Calculated properties

r²SCAN+rVV10 gives a free-standing (011) film of 8 cation layers cut from monoclinic (P21/c) Hf0.5Zr0.5O2 (Hf and Zr in alternate planes, with 1 HCl taken up on each face per 38 Å² cell) (remark: not checked against measurements; sensitive to the arrangement of H; the k-mesh can miss a band edge) an IP (surface with the higher vacuum level) of 8.04 eV, an ionisation potential referenced to the lower of the two faces' vacuum levels of 7.95 eV, a depth of the conduction band minimum below the higher of the two surface vacuum levels of 3.66 eV, a lower-vacuum-level-side electron affinity of 3.57 eV and a computed energy gap (counting any surface states) of 4.38 eV.